We ran r²SCAN on Fe$_3$Ta (P-4m2, #115) and found that its mass density is 11.03 g/cc, its energy above the convex hull of competing phases is 1 meV/atom, its E$_{coh}$ is 5.55 eV per atom and its total DOS at the Fermi energy is 0.67 per eV per atom. We ran r²SCAN on Sn$_2$AuRhLa$_2$ (P2$_1$/m, #11) and found that its mass density is 9.15 g/cc, its energy above the convex hull of competing phases is 28 meV/atom, its E$_{coh}$ is 4.79 eV per atom and its total DOS at the Fermi energy is 0.69 per eV per atom.